Task: estimate the r2SCAN meta-GGA result for Ag7In (space group Fm-3m, No. 225).
Answer: a-axis lattice constant 8.288 Å

Task: estimate the r2SCAN meta-GGA result for S_Se in Nb5Se4 (space group I4/m, No. 87) (1 in 12).
Answer: a-axis lattice constant 9.914 Å, cell length c 3.445 Å, ⟨dNN⟩ (dopant site, 6-fold coordination) 2.590 Å and relative change in volume per atom -0.734 %

Q: What does HSE06 hybrid DFT give for N_O (site 1 of 3) in zinc metasilicate (space group R3m, No. 160) (4.76% N)?
A: The a-axis lattice constant is 3.131 Å, the cell length c is 16.66 Å, the ⟨dNN⟩ (dopant site, 3-fold coordination) is 1.820 Å and the relative change in volume per atom is 0.253 %.

Q: What does r2SCAN meta-GGA give for Sb substituting for Zr in ZrV2O7 (space group Pa-3) (1 in 4)?
A: The a-axis lattice constant is 8.863 Å, the ⟨dNN⟩ (dopant site, 6-fold coordination) is 2.008 Å and the relative change in volume per atom is -1.697 %.

Task: estimate the DFT (PBEsol) result for In substituting for Au in Pd9Au2Ag (space group P4/mmm) (1 in 4).
Answer: a-axis lattice constant 3.924 Å, cell length c 11.81 Å, ⟨dNN⟩ (dopant site, 12-fold coordination) 2.783 Å and relative change in volume per atom 0.462 %

Task: estimate the r2SCAN meta-GGA result for Pb2ZrNbO6 (space group R3m).
Answer: a-axis lattice constant 5.815 Å and cell length c 14.43 Å

Q: What does r2SCAN meta-GGA give for Ti4WRu3 (space group P4/mmm, No. 123)?
A: The a-axis lattice constant is 3.077 Å, the cell length c is 12.49 Å, the mass density is 9.527 g cm⁻³, the average nearest-neighbor distance is 2.667 Å and the shortest interatomic contact is 2.648 Å.

Q: What does r2SCAN meta-GGA give for ScZrRu2 (space group Fm-3m)?
A: The a-axis lattice constant is 6.454 Å, the mass density is 8.359 g cm⁻³, the average nearest-neighbor distance is 2.795 Å and the shortest interatomic contact is 2.795 Å.

Task: estimate the r2SCAN meta-GGA result for S_O (site 1 of 2) in Ir2CuO6 (space group P42/mnm, No. 136) (1 in 24).
Answer: a-axis lattice constant 4.494 Å, cell length c 9.431 Å, ⟨dNN⟩ (dopant site, 3-fold coordination) 2.152 Å and relative change in volume per atom 2.322 %

Q: What does HSE06 hybrid DFT give for S_O (site 1 of 5) in Ba2TiSnO6 (space group Pmm2, No. 25) (1 in 24)?
A: The a-axis lattice constant is 4.060 Å, the b lattice parameter is 8.064 Å, the cell length c is 4.222 Å, the average nearest-neighbor distance at the doped site is 2.322 Å and the relative change in volume per atom is 2.784 %.

Task: estimate the r2SCAN meta-GGA result for Ga_Ge in rhombohedral zinc germanate (1 in 6).
Answer: a-axis lattice constant 14.24 Å, cell length c 9.517 Å, ⟨dNN⟩ (dopant site, 4-fold coordination) 1.833 Å and relative change in volume per atom 0.199 %

Task: estimate the r2SCAN meta-GGA result for Fe_Ni in NiAgAl2 (space group P4/mmm, No. 123) (1 in 8).
Answer: a-axis lattice constant 2.899 Å, cell length c 6.635 Å, ⟨dNN⟩ (dopant site, 8-fold coordination) 2.483 Å and relative change in volume per atom 0.180 %